Calculated properties

Calculations on Ba2TiSnO6 (Pmm2) with MACE-MPA-0 (machine-learned potential) yield a volume of 14.0 Å³ per atom.
With PBE+U, we obtain for the lithium manganese oxide Li14Mn2O9 (P-3) an energy of formation of -2.04 eV per atom.